Calculated properties

Q: What does r²SCAN+rVV10 give for the (112̄0) facet of TiNb₃C₂As₂ [P3m1] (6.5 Å film)?
A: The work function is 4.26 eV.

Q: What does r²SCAN give for the (10-10) surface of Ca2CuAl3 [P63/mmc] (9.7 Å film)?
A: The surface energy is 0.89 J/m².

Q: What does PBEsol give for MgScNiCu [F-43m]?
A: The density of states within about 0.4 eV of the Fermi level is 0.656 states/eV per atom.

Task: estimate the MS-PBEl result for Cl substituting for F (site 1 of 2) in AgTaF6 [P42/mcm] (1 in 24) (remark: doubtful: it includes the strain energy of another functional's geometry).
Answer: substitution energy 2.20 eV

Task: estimate the PBEsol result for Zn on the Cr site (site 1 of 2) in ScVCr₂O₆ [R3] (1 in 8).
Answer: density of states within about 0.4 eV of the Fermi level 0.379 states/eV per atom, spin polarisation near the Fermi level -83.80 %, net spin moment of the cell 14 μB and largest spin moment on one atom 2.337 μB

Task: estimate the HSE06 result for a neutral Ni-on-Fe antisite defect in Fe₄Pt₄Ni₅ [P1̄] (26-atom cell).
Answer: density of states within about 0.4 eV of the Fermi level 0.317 states/eV per atom, spin polarisation near the Fermi level -32.93 %, net spin moment of the cell 34.83 μB and largest spin moment on one atom 3.572 μB

Task: estimate the PBEsol result for the (112̄0) facet of MgIn₆Sn₂ [P3̄m1] (7.8 Å film).
Answer: surface energy 0.42 J/m²

Q: What does PET-OMat-S (machine-learned potential) give for Sc8Te3Se [Amm2]?
A: The bulk modulus is 70 GPa.

Q: What does PBEsol+D3(BJ) give for Sn on the In site (site 4 of 6) in In₆GaPAs₆ [Imm2] (1 in 12) (remark: doubtful: it includes the strain energy of another functional's geometry)?
A: The substitution energy is 0.81 eV.

Q: What does WC give for NiAg₄Al₅ [Pm]?
A: The density of states within about 0.4 eV of the Fermi level is 0.277 states/eV per atom.

Task: estimate the vdW-DF2 result for Se substituting for In in wurtzite InAs [P63mc] (1 in 18) (remark: doubtful: the moment doesn't fit the electron count, so bands are partly filled on this k-mesh).
Answer: net spin moment of the cell 0.709 μB and largest spin moment on one atom 0.139 μB

Q: What does r²SCAN give for Pt₃Te₈ [R3̄]?
A: The density of states within about 0.4 eV of the Fermi level is 0.456 states/eV per atom.

Task: estimate the PBEsol result for Se on the As site (site 1 of 4) in GaAl₄NAs₄ [Cm] (1 in 20).
Answer: calculated widest gap near the Fermi level 0.516 eV and calculated gap between filled and empty levels 0.000 eV

Q: What does SOGGA give for MnRe₃Al₂ [Amm2]?
A: The calculated band gap is 0.00 eV.

Q: What does r²SCAN+rVV10 give for CrNi₅ [P4/mmm]?
A: The volume is 10.5 Å³ per atom.

Task: estimate the r²SCAN+SOC result for a sheet of Si₂Te.
Answer: electron affinity 4.12 eV